DFT results

Compound; Space group; Case; Method; Remark; Result; expt.
Ta3CoB5(01-12) surface; R32; treated as non-magnetic; r2SCAN; -; vacuum work function 4.28 eV; -
tetragonal BaWO4(101) covered by body-centered tetragonal In(101), fit 3; -; -; r2SCAN+rVV10; -; "shortest nearest-neighbor distance across the interface 2.42 Å; interface dipole Δ 1.58 eV"; -
TiAl(101) on ZrO2(001) (baddeleyite structure); -; -; r2SCAN+rVV10; -; vertical distance across the interface 1.36 Å; -
cubic YP(100) covered by Mn5Si3-type Y5Si3(10-10); -; -; r2SCAN+rVV10; -; "work per unit area to separate the interface into two free surfaces 1.78 J m-2; shortest nearest-neighbor distance across the interface 2.69 Å; work function of Y5Si3 minus that of YP -0.822 eV"; -
Y2IrTaO7; Imma; -; r2SCAN; -; magnetic moment 0.00 μ_B/atom; -
Si/Ge on Si0.5625Ge0.4375(110); -; -; HSE06 + spin-orbit coupling; -; "conduction-band offset (Ge minus Si) 0.379 eV; valence-band offset (Si minus Ge) -0.854 eV; calculated band gap E_g of Si 0.995 eV; calculated band gap E_g of Ge 0.520 eV"; the interface of Si with Ge: conduction band offset = 0.12 eV (Si's edge is the higher, 298 K, n-n heterojunction, Ge grown on cleaved Si, capacitance-voltage), valence band offset = 0.81 eV (Ge's edge is the higher, strained Ge on (001) Si)
Fm-3m LaSb(100) on Fm-3m CdF2(111); -; -; r2SCAN+rVV10; -; "shortest nearest-neighbor distance across the interface 2.36 Å; interface dipole Δ -0.863 eV"; -
tetragonal CdSnP2(110) covered by cubic CuI(110); -; -; r2SCAN+rVV10; -; "work per unit area to separate the interface into two free surfaces 1.02 J m-2; shortest nearest-neighbor distance across the interface 2.18 Å; interface dipole Δ -0.116 eV"; -
zinc-blende AlSb(111)B covered by cubic VH2(111); -; -; r2SCAN+rVV10; -; "shortest nearest-neighbor distance across the interface 1.78 Å; interface dipole Δ -0.531 eV"; -
Mo7C3; P63; -; r2SCAN; -; atomic volume 12.8 Å^3/atom; -
tetragonal ZnGa2Se4(100) covered by hexagonal Ti(10-11); -; -; r2SCAN+rVV10; -; "shortest nearest-neighbor distance across the interface 2.49 Å; interface dipole Δ -0.807 eV"; -
P-3m1 SnSe2(0001) on I41/amd LuPO4(100); -; -; r2SCAN+rVV10 with HSE06 band edges; -; "valence-band offset (SnSe2 minus LuPO4) 2.47 eV; conduction-band offset (SnSe2 minus LuPO4) -4.55 eV"; -
body-centered tetragonal In(001) contact on cubic PrN(100); -; -; r2SCAN+rVV10 with HSE06 band edges; "this method failed a lab check: a barrier's change between two metals on one substrate; 4f levels left out"; "electron injection barrier -0.434 eV; hole injection barrier 0.852 eV"; -
R-3m NaLuS2(10-14) on Pm-3m SrZrO3(110); -; -; r2SCAN+rVV10 with HSE06 band edges; -; "valence-band offset (NaLuS2 minus SrZrO3) 1.76 eV; conduction-band offset (NaLuS2 minus SrZrO3) 0.162 eV"; -
rhombohedral Sr2NBr(0001) covered by hexagonal BN(0001), fit 2; -; -; r2SCAN+rVV10; -; "work per unit area to separate the interface into two free surfaces 0.185 J m-2; shortest nearest-neighbor distance across the interface 3.44 Å; interface dipole Δ -0.0332 eV"; -
Cu contact to InAs(001); -; -; r2SCAN with HSE06 band edges; "this method failed a lab check: a barrier's change between two contacts on one III–V crystal; this method failed a lab check: a barrier's change between two nitrides or other such compounds on Si or Ge"; "electron injection barrier -0.331 eV; hole injection barrier 0.580 eV"; Cu on InAs: Schottky barrier for holes = 0.38 eV ((110) face, 80 K, p-type, atomically clean or etched surface)